Simulation summary

According to rev-vdW-DF2, the band of the antisymmetric C-H stretch of CH3 bonded to C (6 modes per cell) at the reacting site after the step O-H* + Hf(NEtMe)4 → O-Hf(NEtMe)3* + HNEtMe on low-cristobalite SiO2(101) (single-silanol coverage: 4.9 nm⁻²) (1.6 nm² cell) (remark: the product may have lower forms) has a ⟨d⟩ of the stretching bonds of 1.102 angstrom.

At the PBEsol level, the band of the Si-N stretch of NH2 bonded to Hf and Si (one mode per cell) at the reacting site after the step N-H* + HfCl4 → N-HfCl3* + HCl on Si(100)-(2×1), with one NH2 and one H on each dimer, and every NH2 on the same side of the row (1.2 nm² cell) (remark: the product may have lower forms) shows a ⟨d⟩ of the stretching bonds of 1.837 angstrom.